DFT results

formula  symmetry  system  theory  remark  result
orthorhombic YSO  Cmce, No. 64  neutral oxygen monovacancy, 36-atom simulation cell  HSE06  -  theoretical largest E_g near the Fermi energy 1.095 eV; theoretical energy gap between occupied and unoccupied states 1.095 eV
MnAl  P4/mmm  Pb substituting for Al, 1 in 16  SevenNet-l3i5 (machine-learned potential)  -  ΔE_sub 2.10 eV
Ti2RhN  R-3m  P substituting for N, 1 in 7  PBEsol  -  ΔE_sub 3.58 eV
monoclinic Cd2Zn2Se3Te  Cm, No. 8  bromine replacing selenium (site 1 of 6), substituted fraction x = 1/12  mBEEF  doubtful: it includes the strain energy of another functional's geometry  ΔE_sub 1.09 eV
orthorhombic Mg3Al13  Amm2, No. 38  -  WC  doubtful: the k-mesh, or the interpolation on it, may be too coarse  near-Fermi-level density of states (DOS, window half-width ≈ 0.4 eV) 0.335 states/eV per atom
CsMg2Zn2As3  P-4m2  neutral Ar interstitial, 32-atom cell  HSE06  -  theoretical largest E_g near the Fermi energy 1.684 eV; theoretical energy gap between occupied and unoccupied states 1.684 eV
tetragonal Ti2Ge (101)  I4/mcm, No. 140  3.9 Å thick  r2SCAN  -  WF 3.87 eV
NaAgV2O4F4  P2/c  neutral Cu interstitial, 48-atom cell  LDA  -  total magnetic moment per cell 1 Bohr magnetons; maximum local spin moment 0.504 Bohr magnetons
trigonal Cu3In2 (0001)  P-3m1, No. 164  10.8 Å thick  r2SCAN  -  γ_surf 1.02 J/m²
1T-tantalum(IV) sulfide  -  ruthenium replacing tantalum, substituted fraction x = 1/9  rVV10  -  near-Fermi-level density of states (DOS, window half-width ≈ 0.4 eV) 0.414 states/eV per atom
pyrite-type iron ditelluride (001)  -  6.2 Å thick  HSE06  doubtful: this k-mesh is coarse for a metal  electron affinity (EA) 3.93 eV
tetragonal Ta2Pt9Ni  P4/mmm, No. 123  neutral platinum monovacancy (site 4 of 4), 24-atom simulation cell  GAM  -  near-Fermi-level density of states (DOS, window half-width ≈ 0.4 eV) 0.768 states/eV per atom; spin polarization P close to the Fermi level -40.52 %; total magnetic moment per cell 2.292 Bohr magnetons; maximum local spin moment 0.778 Bohr magnetons
TaAuAl  P4/nmm  -  r2SCAN  -  a-axis lattice constant 3.413 angstrom; lattice constant c 8.788 angstrom; volumetric mass density 13.13 g/cm^3; average nearest-neighbour interatomic distance 2.710 angstrom; minimum nearest-neighbour distance 2.704 angstrom
orthorhombic CsGaH4  Pnma, No. 62  -  DD-RSH-CAM  -  theoretical largest E_g near the Fermi energy 8.167 eV; theoretical energy gap between occupied and unoccupied states 8.167 eV
trigonal NaLiBe2P2  P-3m1, No. 164  -  PBEsol  -  static relative permittivity 14.3
tetragonal SrPtAl2Si (100)  I4mm, No. 107  10.5 Å thick  r2SCAN  doubtful  near-Fermi-level density of states (DOS, window half-width ≈ 0.2 eV) 0.354 states/eV per atom